Calculated properties

| crystal | symmetry | case | functional | volume [Å³ per atom] |
|---|---|---|---|---|
| Co₄PtRh₃ | R3m, #160 | at 2.5 GPa | GGA-PBEsol | 12.3 |